First-principles data

Crystal, Case, Theory, Remark, "Reaction energy per H of filling the vacancy from H2 gas (negative if favourable) (charge 0 when empty and 0 when filled, Fermi level at the conduction band minimum) [eV]", "Reaction energy per H of filling the vacancy from H2 gas (negative if favourable) (charge +2 when empty and 0 when filled, Fermi level at the conduction band minimum) [eV]"
"oxygen vacancy containing two hydrogen atoms, low-density amorphous InGaZnO4, 5.53 g/cc", mean across sites, HSE06 (relaxed in HSE06), a learned potential made the glass; not checked against measurements, 0.15, 0.05